DFT results

At the DFT-PBEsol level, monoclinic MnCoSb$_{4}$ (P2/m, monoclinic) shows a density of states at the Fermi level of 0.436 states/eV per atom, a spin polarisation near the Fermi level of -33.66 % and a largest spin moment on one atom of 2.091 μB. At the SevenNet-l3i5 (machine-learned potential) level, rhombohedral InAlO$_{3}$ (R32, rhombohedral) shows a formation energy of -2.20 eV/atom.